Computed values

r²SCAN run on rhombohedral Re3TaHf2 (R-3m) finished: bulk modulus B = 247 GPa
HSE06 run on monoclinic ordered Cs2Si2Te1.5Se3.5 (Cc) finished: calculated energy band gap = 2.97 eV